Simulation summary

Formula; Space group; System; Theory; Remark; Refractive index; Double refraction; measured
La2MgTiO6; P21/c; -; revPBE+D3; of the electrons alone, at long wavelengths; 2.28; 0.0342; -
BaNd2CuO5; P4/mbm; -; B3LYP; of the electrons alone, at long wavelengths; 2.11; 0.0474; -
cubic SrTiO₃; -; -; r2SCAN+D3; of the electrons alone, at long wavelengths; 2.37; 0.000; "refractive index 2.49 (average index, visible); SrTiO3 (phase not stated): size of the birefringence 0.0024 (single crystal, fully 18O-substituted, approximate low-temperature maximum, under 1.40 kV/cm along [110], rotating analyzer)"
monoclinic La₂Ti₂O₇; -; -; r2SCAN meta-GGA; of the electrons alone, at long wavelengths; 2.27; 0.110; -
spinel Ag₂MoO₄; -; -; r2SCANh; of the electrons alone, at long wavelengths; 2.10; 0.000; -
zincblende CuCl; -; -; DFT-LDA; of the electrons alone, at long wavelengths; 2.37; 0.000; refractive index 1.996 (single crystal, at 535 nm, 298 K)
2H-SnS₂; P-3m1; -; B3LYP; "it relaxed far from the starting structure; of the electrons alone, at long wavelengths"; 2.05; 0.833; refractive index 2.16 (along c), size of the birefringence 0.69 (CdI2 type, single crystal, at 690 nm)
ZrSe₃; P2₁/m; -; PBE0; of the electrons alone, at long wavelengths; 2.70; 0.773; -
BiMn₂O₅; Pbam; -; RPBE; of the electrons alone, at long wavelengths; 3.00; 0.237; -
Mg₄Nb₂O₉; P-3c1; -; r2SCAN+D3; of the electrons alone, at long wavelengths; 1.95; 0.0205; -
CaTe₂O₅; P2₁/c; -; revPBE+D3; of the electrons alone, at long wavelengths; 1.99; 0.188; -
YVO₄; I4₁/amd; -; PBE0; of the electrons alone, at long wavelengths; 1.93; 0.176; refractive index 2.1 (tetragonal, single crystal, average index), size of the birefringence 0.23 (tetragonal, single crystal, at 589 nm)
BiSbTeSe₂; R3m; lattice parameters and atomic positions from r2SCAN+rVV10; r2SCAN+rVV10 with independent particles and r2SCAN+rVV10's gap; at long wavelengths; 4.85; 0.396; -
CaCuP₂O₇; P2₁/c; -; HSE06 hybrid DFT; of the electrons alone, at long wavelengths; 1.67; 0.0582; -
livingstonite (HgSb₄S₈); -; lattice parameters and atomic positions from r2SCAN+rVV10; r2SCAN+rVV10 with independent particles and HSE06's gap; at long wavelengths; 3.21; 0.387; -
Ba₃MgSb₂O₉; P6₃/mmc; -; DFT (PBEsol); of the electrons alone, at long wavelengths; 2.01; 0.0338; -